First-principles data

formula	system	theory	remark	core-level Ru 3d5/2 binding-energy shift (relative to the substrate's own line) [eV]
clean RuAl(110) slab	surface Ru atom (bonded to 6 Al and 4 Ru, and to Cl and Nb of the adsorbate; 0.2 Å above the adsorbate-free surface's top heavy atom) beside reacted NbCl5 (split into Cl3Nb (on Al and Ru) and 2 × Cl (on Al and Ru)), coverage 1.00 per nm²	RPBE ΔSCF on r²SCAN+rVV10 geometries	its lab check passed, but had no case like this; other products may be lower	0.33